Computed values

crystal, space group, system, method, remark, result
densified vitreous SiO2, -, "reaction Si-O + H2 → Si-H + H-O of one molecule with one Si-O bond, at one 1.65 Å bond picked for a low transition state, with the attacked Si bonded to 4 O, and the leaving O to 2 Si at an angle of 124° to the bond", r2SCAN on r2SCAN+rVV10 geometries, not checked against measurements; the glass is a bond-switching model, energy of the pre-reaction complex relative to the gas-phase molecule and the bare glass 0.45 eV
"HfO2 (monoclinic, (010) orientation) between TiN(001) electrode layers", -, O atom (bonded to 2 Hf at 2.01 to 2.04 Å and 1 Ti at 2.14 Å; 3.0 Å from the defect's centre; 2.1 Å into the monoclinic HfO2(010) from the electrode's outer plane) at Al on Hf's site (3.3 Å into the monoclinic HfO2(010) from the electrode's outer plane) in a stack, PBEsol ΔSCF on r2SCAN geometries, "atoms' shifts narrowly missed their lab check; one small model of the interface; the stack has a lower, rebuilt form", "O 1s core-level shift relative to the same atom in the defect-free structure -0.71 eV; O 1s core-level shift in the initial-state approximation, with respect to the same atom in the absence of the defect -0.62 eV; contribution of final-state screening to the oxygen 1s XPS shift compared with the same atom without the defect -0.09 eV"
zinc-blende GaP, F-43m, "Hf on Ga's site, in its lowest form at each charge", r2SCAN, not checked against measurements, "defect relaxation volume for q = 0 11.5 Å³; min. slope of formation energy vs. (001) biaxial tensile strain across orientational variants of the defect, charge 0 -83 meV/%; maximum dE_f/dε over defect orientations for biaxial tensile strain in the (001) plane, charge state 0 -52 meV/%; strain derivative of the defect formation energy for uniaxial stress along [110] (tensile strain positive), charge state 0, minimum over defect orientations -41 meV/%; dE_f/dε for uniaxial stress ∥ [110] (ε > 0 in tension, q = 0, max. over orientations) -25 meV/%"
c-diindium trioxide, -, "Zn atom occupying an In lattice site adjacent to a Hf atom occupying an In lattice site, charge +1, spin 1/2, on the In site with 6 O at a mean 2.19 Å and the In site with 6 O at a mean 2.19 Å, about C1 symmetry, nucleus: O with 1 Zn at 2.08 Å and 3 In at 2.24 to 2.43 Å, with the most spin", r2SCAN on HSE06 geometries, "a lower, rearranged state exists", e²qQ/h for ¹⁷O -7.51 MHz; ∫(ρ↑ − ρ↓) dV over the atom's Voronoi cell 0.414 electrons
"β-Si3N4(0001) (Cl: 6.0 nm⁻², NH: 6.0 nm⁻²)", -, "etch step (*N)2(*NH)SiCl + HCl(g) + H2O(g) → (*N)2SiCl2···*NH2 + H2O(g) (HCl adding across the Si-N back bond (to *NH), with H2O as the proton's relay), 1.50 nm² cell", rev-vdW-DF2//r2SCAN+rVV10, r2SCAN+rVV10 missed its lab check on barriers; a higher saddle may lie on the way; a lower path may exist, "energy barrier from the adsorbed reactants to the transition state 1.97 eV; barrier height relative to the separated reactants 1.41 eV; reverse activation barrier measured from an intermediate state 0.45 eV; overall reaction barrier, taken as the greatest climb from any state to a later one on the energy profile including desorption 2.21 eV"
Ni at the grain boundary of a Σ7 (321)[-111] symmetric tilt bicrystal of fcc Rh, -, "substituting for Rh, 3.7 solute atoms per nm²", r2SCAN, the functionals differ on the solute's moment, Ni solute magnetic moment 0.61 Bohr magnetons
amorphous In-Ga-Zn-O (In:Ga:Zn = 2:1:2), -, "O atom (bonded to 1 In, 2 Ga and 1 Zn; 3.71 Å from the defect) at interstitial H (charge +1; as a hydroxyl; nearest metals Ga at 2.5 Å, Ga at 2.5 Å, Zn at 2.6 Å, In at 2.7 Å and In at 2.7 Å)", r2SCAN, such values missed their lab check; a learned potential made the glass; includes a lasting rearrangement of the glass, ¹⁷O quadrupolar coupling constant C_Q -1.99 MHz; asymmetry ηQ of the quadrupole coupling tensor 0.54
"Si(100)-(2×1), with one H on each dimer atom", -, "surface Si atom (bonded to 3 Si, and to Sb of the adsorbate; level with the adsorbate-free surface's top heavy atom) beside the adsorbed product of the step Si-H* + SbCl3 → Si-SbCl2* + HCl, coverage 0.85 per nm²", r2SCAN on r2SCAN+rVV10 geometries, the product may have lower forms, Bader atomic charge q(Si) in the electronic ground state -0.15 e
amorphous Ga-Zn mixed oxide with a molar Ga-to-Zn ratio of 1:5, -, "O atom (bonded to 2 Ga and 1 Zn at 1.84 to 1.95 Å), defect-free, quenched sample 7", r2SCAN, "such values missed their lab check; a learned potential made the glass; the sign means little, as η is near 1", ¹⁷O quadrupolar coupling constant C_Q 4.86 MHz; asymmetry ηQ of the quadrupole coupling tensor 0.96
F⁻-mediated splitting of Si(OSiH3)2F-OSiH3 (SiO2 model cluster) at its Si–O bond under aqueous conditions, -, "3 further explicit waters, etchant at 1 mol/L, associative path", ωB97M-V/SMD//B3LYP-D4, this method missed its lab check, "ΔGIM relative to the sum of the isolated reactants (adduct intermediate, T = 25 °C) 2.3 kJ/mol"
V_Ga near the Al2O3/In0.5Ga0.5As(110) interface, -, "9.1 Å into the In0.5Ga0.5As from interface 2, the lower (110) face of In0.5Ga0.5As against Al2O3, at a site bonded to 4 As", r2SCAN, one site in one model; the same calculation in HSE06 missed its lab check, defect effective U parameter centered on charge state -2 0.31 eV
fluorinated rutile SnO2(110) slab with 9.3 surface F per nm², -, "reaction Sn(SCH3)2* + 2 F* → Sn vacancy + SnF2(SCH3)2(g) at a top Sn atom (originally bonded to 5 O and 1 F), 1.29 nm² cell", HSE06-D3(BJ)//r2SCAN+rVV10, not checked against measurements; a state may be metastable; sensitive to the slab's thickness, energy cost of releasing the etch product from the surface into the gas phase 3.44 eV